First-principles data

Q: What does PET-OMat-S (machine-learned potential) give for O9 Y1 Zr4 in No. 1 (under an applied pressure of 2.5 GPa) (remark: without LO-TO splitting)?
A: The highest optical phonon frequency at Γ is 599 1/cm.

Task: estimate the PET-OMat-S (machine-learned potential) result for Co2 Pb1 Sn3 in No. 42 (under an applied pressure of 6 GPa).
Answer: average volume per atom 18.1 Å3/atom

Task: estimate the HSE06 hybrid DFT result for Co1 Rh1 Ta2 in No. 123 (remark: without LO-TO splitting).
Answer: highest optical phonon frequency at Γ 205 1/cm

Q: What does PET-MAD-S 1.6 (machine-learned potential) give for Ba2Ag2SeTeF2 in P4mm (-1.5% biaxial strain in the (100) plane)?
A: The frequency of the lowest Γ-point optical mode (negative values denote imaginary frequencies) is 52.86 1/cm.

Task: estimate the r2SCAN meta-GGA result for Mg2 S1 Se1 in No. 115 (ε_[001] = -1.2%, uniaxial).
Answer: average volume per atom 24.3 Å3/atom

Q: What does HSE03 give for Cu1 Hf1 In1 Pd1 in No. 216 (biaxial ε_∥ = +4.5%, (110) plane)?
A: The calculated bandgap is 0.00 eV.

Task: estimate the GAM result for Co4 Pd1 in No. 71.
Answer: mean density of states in a window of roughly ±0.2 eV centred on E_F 1.183 states/eV per atom, spin polarisation in the vicinity of the Fermi level -77.02 % and maximum local spin moment 1.971 Bohr magnetons

Q: What does PET-OMAD-S (machine-learned potential) give for As1 Li1 Sn1 in No. 166?
A: The shear modulus (VRH average) is 24.39 GPa, the Young's modulus (Voigt–Reuss–Hill average) is 60.70 GPa, the elastic constant C11 is 76.72 GPa, the elastic constant C12 is 30.69 GPa, the elastic constant C13 is 24.40 GPa and the elastic constant C33 is 52.30 GPa.